Simulation summary

| Compound | Space group | Functional | V/N [Å³/atom] |
|---|---|---|---|
| W5Si3 | I4/mcm | r2SCAN | 14.3 |
| monoclinic Pt₄Ni₅Zr₃ | #12 | r2SCAN | 14.5 |